Calculations on BaScSiF [P4/nmm] with vdW-DF3-opt2 yield an elastic stiffness constant C33 of 49.74 GPa, an elastic stiffness constant C44 of 23.97 GPa, a νH of 0.272, a longitudinal sound velocity vl (polycrystalline) of 4.457 km/s, a polycrystalline transverse sound velocity of 2.496 km/s and an elastic-constant Debye temperature TD of 284.2 K. Calculations on tetragonal Sr₄Zn [I4/mmm] with HSE06 yield an elastic stiffness constant C33 of 26.86 GPa, an elastic stiffness constant C44 of 9.44 GPa, a νH of 0.223, a longitudinal sound velocity vl (polycrystalline) of 3.049 km/s, a polycrystalline transverse sound velocity of 1.821 km/s and an elastic-constant Debye temperature TD of 167.5 K. Calculations on ScOF [R-3m] with PBEsol yield an elastic stiffness constant C33 of 174.8 GPa, an elastic stiffness constant C44 of 104.4 GPa, a νH of 0.318, a longitudinal sound velocity vl (polycrystalline) of 7.665 km/s, a polycrystalline transverse sound velocity of 3.964 km/s and an elastic-constant Debye temperature TD of 599.4 K. Calculations on trigonal Rh₂Ga₂Sn [P-3m1] with HSE06 yield an elastic stiffness constant C33 of 265.3 GPa, an elastic stiffness constant C44 of 30.27 GPa, a νH of 0.357, a longitudinal sound velocity vl (polycrystalline) of 4.833 km/s, a polycrystalline transverse sound velocity of 2.282 km/s and an elastic-constant Debye temperature TD of 298.4 K. With HISS, we obtain for tetragonal Co₄ZnIn₃ [P4/mmm] an elastic stiffness constant C33 of 280.5 GPa, an elastic stiffness constant C44 of 112.3 GPa, a νH of 0.254, a longitudinal sound velocity vl (polycrystalline) of 5.509 km/s, a polycrystalline transverse sound velocity of 3.165 km/s and an elastic-constant Debye temperature TD of 438.8 K. With PBEsol, we obtain for rhombohedral Ni₃Al₃Si [R-3m] an elastic stiffness constant C33 of 301.6 GPa, an elastic stiffness constant C44 of 73.83 GPa, a νH of 0.277, a longitudinal sound velocity vl (polycrystalline) of 7.138 km/s, a polycrystalline transverse sound velocity of 3.966 km/s and an elastic-constant Debye temperature TD of 563.6 K. With r2SCAN, we obtain for tetragonal Mg₄RuAg₃ [P4/mmm] an elastic stiffness constant C33 of 105.1 GPa, an elastic stiffness constant C44 of 58.38 GPa and a νH of 0.304. Calculations on tetragonal VMo₈ [I4/mmm] with PBEsol yield an elastic stiffness constant C33 of 489.4 GPa, an elastic stiffness constant C44 of 103.1 GPa, a νH of 0.302, a longitudinal sound velocity vl (polycrystalline) of 6.607 km/s, a polycrystalline transverse sound velocity of 3.517 km/s and an elastic-constant Debye temperature TD of 473.8 K. With LDA, we obtain for hexagonal MnOs₆Ga [P-6m2] an elastic stiffness constant C33 of 683.1 GPa, an elastic stiffness constant C44 of 132.8 GPa, a νH of 0.323, a longitudinal sound velocity vl (polycrystalline) of 5.429 km/s, a polycrystalline transverse sound velocity of 2.776 km/s and an elastic-constant Debye temperature TD of 390.8 K. Calculations on hexagonal ScTi₂B₆ [P6/mmm] with r2SCAN yield an elastic stiffness constant C33 of 439.8 GPa, an elastic stiffness constant C44 of 242.2 GPa, a νH of 0.107, a longitudinal sound velocity vl (polycrystalline) of 11.64 km/s, a polycrystalline transverse sound velocity of 7.716 km/s and an elastic-constant Debye temperature TD of 1209 K. Calculations on V8W [I4/mmm] with PBEsol yield an elastic stiffness constant C33 of 322.3 GPa, an elastic stiffness constant C44 of 34.44 GPa, a νH of 0.388, a longitudinal sound velocity vl (polycrystalline) of 5.801 km/s, a polycrystalline transverse sound velocity of 2.484 km/s and an elastic-constant Debye temperature TD of 353.2 K. With r2SCAN, we obtain for Pd4NiAgIn6 [I4/mmm] an elastic stiffness constant C33 of 143.2 GPa, an elastic stiffness constant C44 of 47.84 GPa, a νH of 0.388, a longitudinal sound velocity vl (polycrystalline) of 3.982 km/s, a polycrystalline transverse sound velocity of 1.707 km/s and an elastic-constant Debye temperature TD of 221.4 K. With r2SCAN, we obtain for rhombohedral CaIn₂GeO₆ [R-3] an elastic stiffness constant C33 of 119.9 GPa, an elastic stiffness constant C44 of 44.14 GPa, a νH of 0.252, a longitudinal sound velocity vl (polycrystalline) of 5.917 km/s, a polycrystalline transverse sound velocity of 3.406 km/s and an elastic-constant Debye temperature TD of 475.2 K. With HSE06, we obtain for tetragonal RhPdP [P4/nmm] (cell parameters taken from RhPdAs) an elastic stiffness constant C33 of 215.8 GPa, an elastic stiffness constant C44 of 16.66 GPa and a νH of 0.314. Calculations on rhombohedral LuAsO₃ [R3m] with LDA yield an elastic stiffness constant C33 of 75.31 GPa, an elastic stiffness constant C44 of 21.77 GPa, a νH of 0.364, a longitudinal sound velocity vl (polycrystalline) of 4.358 km/s, a polycrystalline transverse sound velocity of 2.014 km/s and an elastic-constant Debye temperature TD of 269.9 K. Calculations on mu-phase Ta₆Ni₇ with r2SCAN yield an elastic stiffness constant C33 of 413.9 GPa, an elastic stiffness constant C44 of 92.52 GPa, a νH of 0.300, a longitudinal sound velocity vl (polycrystalline) of 5.188 km/s, a polycrystalline transverse sound velocity of 2.771 km/s and an elastic-constant Debye temperature TD of 386.0 K.